{"formula": "a-InGaZnO₄ model prepared by cooling at 270 K/ps", "case": "O atom (bonded to 2 In, 1 Ga and 1 Zn at 1.83 to 2.21 Å), quenched structure 1, no defects", "xc": "r2SCAN with semicore states", "remark": "such values missed their lab check; a learned potential made the glass", "NQCC C_Q for ¹⁷O [MHz]": -2.67}